Q: What does r2SCAN+rVV10 give for CsPuAu$_{2}$Sb$_{2}$ (P$\bar{3}$m1)?
A: The cesium electric field gradient (EFG) asymmetry parameter is 0.03, the principal component of the electric field gradient at the gold site is 37.0 ×10²¹ V/m² and the gold electric field gradient (EFG) asymmetry parameter is 0.02.

Q: What does DFT-r2SCAN give for Y$_{2}$Ni$_{2}$Pt$_{5}$Ga (P4/mbm)?
A: The nickel electric field gradient (EFG) asymmetry parameter is 0.21.

Task: estimate the DFT-r2SCAN result for the 99Ru Mössbauer spectrum of BaRuO4F (P-1).
Answer: ruthenium electric field gradient (EFG) asymmetry parameter 0.19

Task: estimate the DFT-r2SCAN result for Mn$_{2}$CoPt$_{8}$ (C2/m).
Answer: cobalt electric field gradient (EFG) asymmetry parameter 0.26

Q: What does DFT-r2SCAN give for Hf$_{2}$Pd$_{4}$Au$_{3}$ (C2/m)?
A: The hafnium electric field gradient (EFG) asymmetry parameter is 0.07.

Q: What does DFT-r2SCAN give for MnNiAu (Cmcm)?
A: The manganese electric field gradient (EFG) asymmetry parameter is 0.69.

Q: What does DFT-r2SCAN give for WNi$_{2}$Ir (Pmmn)?
A: The tungsten electric field gradient (EFG) asymmetry parameter is 0.21.

Q: What does DFT-r2SCAN give for Sr$_{2}$Au$_{3}$Ga$_{4}$Si$_{2}$ (Cmmm)?
A: The silicon electric field gradient (EFG) asymmetry parameter is 0.00.

Q: What does DFT-r2SCAN give for TiNiRuIr (Pmmm)?
A: The ruthenium electric field gradient (EFG) asymmetry parameter is 0.70.

Task: estimate the DFT-r2SCAN result for SrLaPt2 (P21/m).
Answer: lanthanum electric field gradient (EFG) asymmetry parameter 0.50

Task: estimate the DFT-r2SCAN result for Mg6RhIr (Pmm2).
Answer: rhodium electric field gradient (EFG) asymmetry parameter 0.49, principal component of the electric field gradient at the iridium site -3.59 ×10²¹ V/m², iridium electric field gradient (EFG) asymmetry parameter 0.59, magnitude of C$_{Q}$(Ir) 70.9 MHz and max. NQR freq. (Ir) 37.4 MHz

Task: estimate the DFT-r2SCAN result for Y$_{2}$Ni$_{2}$Pt$_{5}$Cu (P4/mbm).
Answer: nickel electric field gradient (EFG) asymmetry parameter 0.99

Q: What does DFT-r2SCAN give for NbFe$_{2}$Pt$_{9}$ (P4/mmm)?
A: The niobium electric field gradient (EFG) asymmetry parameter is 0.73 and the iron electric field gradient (EFG) asymmetry parameter is 0.07.

Q: What does DFT-r2SCAN give for MoIr2Si3 (Pmc21)?
A: The molybdenum electric field gradient (EFG) asymmetry parameter is 0.94.

Q: What does DFT-r2SCAN give for Ba6NiRh (R-3)?
A: The rhodium electric field gradient (EFG) asymmetry parameter is 0.00.

Q: What does DFT-r2SCAN give for Y$_{2}$RhPtSi$_{4}$ (Amm2)?
A: The rhodium electric field gradient (EFG) asymmetry parameter is 0.23, the principal component of the electric field gradient at the platinum site is 3.30 ×10²¹ V/m² and the platinum electric field gradient (EFG) asymmetry parameter is 0.36.